Simulation summary

Task: estimate the r²SCAN with HSE06 band edges result for a strontium-site vacancy (V_{Sr}) in SrTiN2 (#129) (under the most favorable growth conditions for the defect) (remark: further charges may be stable).
Answer: E_form at the VBM (q = +1) 4.93 eV and E_form at the VBM (q = -2) 5.63 eV

Q: What does DD-RSH-CAM give for phosphorus incorporated on the nitrogen sublattice (P_{N}) in orthorhombic Zr3N4 (Wyckoff position 4c at (0.36, 0.25, 0.48))?
A: The transition level ε(0/2+) measured from the VBM is 0.46 eV and the transition level ε(0/2+) measured down from the CBM is 1.51 eV.